First-principles data

PtSnSe in P213 was studied in DFT-HSE06, where its calculated minimum direct band gap equals 1.10 eV, its calculated band-gap energy (incl. SOC) equals 0.78 eV and its calculated lowest direct bandgap including spin-orbit interaction equals 1.12 eV.